Within DFT-PBEsol, diffusion of the Si vacancy along the coincidence interface of B20 CoSi(001) with N-terminated TiN(111) (near-coincidence 6:15 cell, rotated through 0°, TiN layer under 1.5% and -2.4% in-plane strain) (remark: the same calculation in r2SCAN missed its lab check; an idealized interface; not relaxed in its magnetic state; the interface was relaxed in a higher electronic state) is found to have an E_segr vs the same defect in bulk CoSi (<0 = bound) of -1.22 eV.